DFT results

crystal, symmetry, method, remark, result
HfTi5, P-62m, r2SCAN, "metallic, and in good metals electrons carry most of the heat", "bulk-to-shear modulus ratio 2.29; longitudinal wave speed cL 5.35 km s⁻¹; transverse acoustic velocity 2.81 km s⁻¹; Debye sound velocity vD 3.15 km s⁻¹; TD 356 K; κL,min 0.88 W/m-K"
KTlFe2Cl8, C2/m, r2SCAN+U+rVV10, -, size of the spin moment per iron atom with spin-orbit interaction included 3.90 μB
CuMn2CrO6, P1, r2SCAN+U, -, Cu 3d PDOS per atom integrated over occupied states 9.2; occupied Cu 3d band center relative to the valence band maximum -4.03 eV; Mn 3d PDOS per atom integrated over occupied states 4.8; occupied Mn 3d band center relative to the valence band maximum -4.65 eV; Cr 3d PDOS per atom integrated over occupied states 4.1; occupied Cr 3d band center relative to the valence band maximum -2.75 eV
La2Co2SnSi, P4mm, r2SCAN, -, cobalt electric field gradient (Vzz) 0.75 ×10²¹ V/m²; asymmetry parameter η of the Co EFG tensor 0.11; absolute value of the nuclear quadrupole coupling constant of cobalt 7.64 MHz; highest Co NQR frequency 1.63 MHz; tin electric field gradient (Vzz) 0.09 ×10²¹ V/m²; asymmetry parameter η of the Sn EFG tensor 0.00
Ca2HfNbN4, P2/m, r2SCAN, -, calculated band-gap energy 0.00 eV
ZnRuTeO6, P42nm, r2SCAN, -, pressure derivative of the band gap -3.6 meV/GPa; calculated band gap volume deformation potential 0.74 eV; calculated slope of the minimum direct gap vs. ln(V/V0) 0.50 eV; d ln μ/d ln V of the magnetic moment μ 0.26; modulus of hydrostatic compression 203 GPa
CsKTcO4, P21/m, r2SCAN shifted to the HSE06 gap, -, index of refraction at 38° to the a-axis for a wavelength of 589 nm 1.61; refractive index along the b axis at 589 nm 1.65; index of refraction at 589 nm for light polarized 20° from the c-axis 1.73
Nb3Mn2Ga3, Immm, r2SCAN with spin–orbit coupling, -, MAE per unit volume 0.46 MJ/m³; magnetocrystalline anisotropy energy 0.18 meV per magnetic atom
MgCrO4, C2/m, r2SCAN, -, "bulk-to-shear modulus ratio 2.22; longitudinal wave speed cL 6.96 km s⁻¹; transverse acoustic velocity 3.69 km s⁻¹; Debye sound velocity vD 4.13 km s⁻¹; TD 532 K; κL,min 1.5 W/m-K"
ZnAl14Si, Amm2, r2SCAN, -, product of resistivity and electron mean free path along the least favourable axis 7.97 ×10⁻¹⁶ Ω m²
Ti2PdN, P63/mmc, r2SCAN, -, titanium electric field gradient (Vzz) -0.15 ×10²¹ V/m²; asymmetry parameter η of the Ti EFG tensor 0.00; absolute value of the nuclear quadrupole coupling constant of titanium 0.902 MHz; highest Ti NQR frequency 0.193 MHz; nitrogen electric field gradient (Vzz) -0.05 ×10²¹ V/m²; asymmetry parameter η of the N EFG tensor 0.00
RbTlNiBr4, P21/m, HSE06, -, calculated band-gap energy 3.04 eV